| Crystal | Space group | Case | Functional | Remark | Result |
|---|---|---|---|---|---|
| K2HfH6 | P-62m | (10-10) surface, 16.3 Å film | HSE06 hybrid DFT | - | IP 4.49 eV |
| triclinic Sr₂SbSnP | P-1, #2 | As dopant on a Sb site, 1 out of 6 | HSE06 hybrid DFT | - | cell length a 4.414 Å; lattice parameter b 7.077 Å; length of lattice vector c 11.09 Å; average of the 2 shortest interatomic distances from the doping site 2.711 Å; volumetric strain based on volume per atom -1.280 % |
| rhombohedral Cd₃HgS₂Se₂ | R3m, #160 | - | HSE06 hybrid DFT | - | calculated largest eigenvalue gap in the neighborhood of the Fermi level 1.128 eV; calculated E_gap (HOMO-LUMO) 1.128 eV |
| cubic AgInSn | F-43m, #216 | - | GAM | doubtful: it includes the strain energy of another functional's geometry | formation enthalpy 0.20 eV per atom |
| monoclinic BaIn₃Bi₂ | C2/m, #12 | - | r2SCAN meta-GGA | - | volume per atom 33.4 Å³ per atom |
| SrAu₂AgGe | - | (010) slab, ~9 Å slab cut parallel to {100} of the tetragonal parent structure, with Pb occupying the outermost Ge sites | DFT (PBEsol) | - | electron work function 3.55 eV |
| rhombohedral Mo₂SSe₂Te | R3m, #160 | neutral S antisite on the Te site, 24 atoms per supercell, pure elements as reference | r2SCAN meta-GGA | doubtful: it includes the strain energy of another functional's geometry | formation energy -1.44 eV |
| trigonal InSiTe₃ | P-31m, #162 | W dopant on a Si site, 1 out of 6 | DFT-LDA | - | calculated E_gap (HOMO-LUMO) 0.000 eV |
| monoclinic Cu₂Cr₃TaS₈ | P2/m, #10 | - | PBEsol+DMFT | not the ground state | largest paramagnetic-state d-shell local moment at long times 2.921 Bohr magnetons; largest instantaneous d-shell moment m_inst 3.189 Bohr magnetons |
| cubic PaO₂ | Fm-3m, #225 | Nb dopant on a Pa site, 1 out of 8 | DFT (PBEsol) | - | cell length a 5.347 Å; average of the 8 shortest interatomic distances from the doping site 2.287 Å; volumetric strain based on volume per atom -2.475 % |
| cubic Fe₃As(111) surface | Pm-3m, #221 | 6.2-Å-thick slab | r2SCAN+rVV10 | - | surface energy per unit area 1.81 J/m² |
| orthorhombic Mg₂Zn₃SSe₄(100) surface | Imm2, #44 | 8.0-Å-thick slab | HSE06 hybrid DFT | - | calculated direct gap E_g,dir 3.217 eV |